BaSi2 (space group R-3m, No. 166), Ge_Si center (site 2 of 2), 1 in 16 by r2SCAN meta-GGA => DOS within ~0.4 eV of E_F 0.274 states/eV per atom